Simulation summary

one zinc atom on an unsupported 1T-ZrS₂ monolayer with two sulfur vacancies, one on each side, at the closest possible distance / RPBE on r2SCAN+rVV10 geometries (remark: the same calculation in r2SCAN+rVV10 missed its lab check; the empty opening is metastable) / E_sheet + E_free atom − E_sheet+atom at the most stable site: 0.37 eV / E_TS (through-sheet penetration, free atom = 0): 0.59 eV / relative energy of the deepest site (zero: adatom on pristine sheet): -0.76 eV / energy change from an adatom on the pristine sheet to the transition state for crossing the sheet: 0.20 eV
one yttrium atom on an unsupported 1T-TiS₂ monolayer with two sulfur vacancies, one on each side, at the closest possible distance / HSE06+rVV10 on r2SCAN+rVV10 geometries (remark: the same calculation in r2SCAN+rVV10 missed its lab check; includes a lasting relaxation of the sheet; the empty opening is metastable) / E_sheet + E_free atom − E_sheet+atom at the most stable site: 6.06 eV / E_TS (through-sheet penetration, free atom = 0): -5.02 eV / relative energy of the deepest site (zero: adatom on pristine sheet): 0.11 eV / energy change from an adatom on the pristine sheet to the transition state for crossing the sheet: 1.16 eV
Na adatom on a free-standing 1H-MoS₂ monolayer with a single top-side S vacancy, biaxially stretched by 4% / r2SCAN+rVV10 (remark: this method missed its lab check) / E_sheet + E_free atom − E_sheet+atom at the most stable site: 2.78 eV / E_TS (through-sheet penetration, free atom = 0): 2.06 eV / energy change on moving one Na atom from the bulk to its most stable site: -1.65 eV / transition-state energy of through-layer migration, bulk sodium as reference: 3.20 eV / relative energy of the deepest site (zero: adatom on pristine sheet): -0.64 eV / energy change from an adatom on the pristine sheet to the transition state for crossing the sheet: 4.20 eV
Ca adatom on free-standing 1L 1H-MoS₂ with a MoS6 nanopore (one Mo and all six S bonded to it absent) / RPBE on r2SCAN+rVV10 geometries (remark: the same calculation in r2SCAN+rVV10 missed its lab check; the empty opening is metastable) / E_sheet + E_free atom − E_sheet+atom at the most stable site: 4.64 eV / E_TS (through-sheet penetration, free atom = 0): -3.80 eV / relative energy of the deepest site (zero: adatom on pristine sheet): -3.89 eV / energy change from an adatom on the pristine sheet to the transition state for crossing the sheet: -3.05 eV
Cu in Fm-3m, Ru-Ru pair (Ru on Cu's site), 108-site supercell / RPBE on rescaled r2SCAN geometries (remark: the same calculation in r2SCAN missed its lab check on indium's pairs in Cu and Ag; the interaction reaches far, so further shells and periodic images may matter) / maximum binding energy among the configurations examined (attraction positive): 0.298 eV
Sb/1H-MoSe₂ free-standing monolayer with one Se2 double vacancy, both Se atoms of a column removed (one Sb atom) / r2SCAN+rVV10 (remark: this method missed its lab check) / E_sheet + E_free atom − E_sheet+atom at the most stable site: 2.98 eV / E_TS (through-sheet penetration, free atom = 0): -0.88 eV / energy change on moving one Sb atom from the bulk to its most stable site: -0.18 eV / transition-state energy of through-layer migration, bulk antimony as reference: 1.91 eV / relative energy of the deepest site (zero: adatom on pristine sheet): -2.69 eV / energy change from an adatom on the pristine sheet to the transition state for crossing the sheet: -0.59 eV
one Ti atom on suspended single-layer h-BN with a double vacancy / HSE06+rVV10 on r2SCAN+rVV10 geometries (remark: the same calculation in r2SCAN+rVV10 missed its lab check) / E_sheet + E_free atom − E_sheet+atom at the most stable site: 8.71 eV / E_TS (through-sheet penetration, free atom = 0): -8.07 eV / relative energy of the deepest site (zero: adatom on pristine sheet): -8.01 eV / energy change from an adatom on the pristine sheet to the transition state for crossing the sheet: -7.38 eV
single Rh adatom on free-standing monolayer h-BN with an H-terminated six-atom ring vacancy (6 rim atoms, one H each) / HSE06+rVV10 on r2SCAN+rVV10 geometries (remark: the same calculation in r2SCAN+rVV10 missed its lab check) / E_sheet + E_free atom − E_sheet+atom at the most stable site: 1.70 eV / E_TS (through-sheet penetration, free atom = 0): -1.02 eV / relative energy of the deepest site (zero: adatom on pristine sheet): -0.75 eV / energy change from an adatom on the pristine sheet to the transition state for crossing the sheet: -0.06 eV